DFT results

[r2SCAN+rVV10] BaSiSe3 [C2/m]: B0 = 32 GPa
[DFT-r2SCAN] FeCo₁₀B₃ [Fm3̄m]: B0 = 225 GPa
[DFT-r2SCAN] Ti₂ZnN [Cmcm]: B0 = 164 GPa
[DFT-r2SCAN] NaAl₃Si₃O₁₁ [Cc]: B0 = 66 GPa
[DFT-r2SCAN] LaMn₆Ge₆ [Cmmm]: B0 = 72 GPa
[DFT-r2SCAN] MgZr3O [Cmcm]: B0 = 109 GPa
[r2SCAN+rVV10] Cs₂CdSnTe₄ [I4̄2m]: B0 = 19 GPa
[r2SCAN+rVV10] BaSc₂(SeO₃)₄ [P1̄]: B0 = 47 GPa
[DFT-r2SCAN] Sr₄Hf₃O₁₀ [I4/mmm]: B0 = 153 GPa
[r2SCAN+rVV10] Mg₃SiO₄F₂ norbergite: B0 = 125 GPa
[r2SCAN+rVV10] CuGeAsTe [R3m]: B0 = 66 GPa
[DFT-PBEsol] C40 TaGe₂: B0 = 166 GPa